DFT results

When orthorhombic Rb2P2S6 (Immm) is calculated with HSE06, the calculated band gap is 2.94 eV.

We ran HSE06 on tetragonal ZrCaNa2F8 (I-4) and found that its calculated band gap is 8.44 eV.